DFT results

* Co5Pd (R32), ruthenium dopant on a cobalt site (next to 9 Co and 3 Pd), 1-in-20 replacement: PBEsol substitutional energy 0.67 eV
* As2CaGa2 (R-3m), (11-20)-oriented surface, film thickness 6.1 Å: rev-vdW-DF2 (remark: doubtful: it includes the strain energy of another functional's geometry) surface energy σ 0.89 J/m2
* AlGaIn3P5 (Cm), (010)-oriented surface, film thickness 6.0 Å: r2SCAN+rVV10 electron affinity χ 4.71 eV
* MgCdZn2Te4 (Cm), (010) surface, 4.4 Å film: PBEsol surface energy σ 0.27 J/m2
* BP (P-6m2), neutral interstitial boron, P-rich case, periodic cell with 36 atoms: LDA (remark: doubtful: it includes the strain energy of another functional's geometry) ΔE_f 1.56 eV
* BInSb2 (P-4m2): PBEsol D(E) averaged from about 0.4 eV below to about 0.4 eV above E_F 0.170 states/eV per atom
* Mg2S3Se2Zn3 (R3m), (11-20)-oriented surface, film thickness 5.9 Å: PW91 calculated band gap 2.98 eV
* MnNb, (010) thin film, slab thickness ca. 11 Å, Miller indices {110} in the underlying cubic lattice, Fe substitution at the outermost Mn positions: vdW-DF-cx D(E) averaged from about 0.2 eV below to about 0.2 eV above E_F 1.029 states/eV per atom, spin polarization ratio near the Fermi energy 17.96 %, maximum local spin moment 1.385 μ_B